Simulation summary

We ran ωB97M-V//ωB97X-D3(BJ) on the gas-phase dissociation InEt2⁺ → InEt⁺ + C2H5 (remark: not checked against measurements) and found that its dissociation energy at 0 K is 2.20 eV.